Calculated properties

With HISS, we obtain for a substitutional S impurity at the O site (4-fold site) in orthorhombic perovskite ZnGeO$_3$ (site fraction 1/24) a calculated width of the largest electronic gap close to E$_F$ of 4.411 eV and a calculated highest occupied to lowest unoccupied eigenvalue gap of 4.411 eV.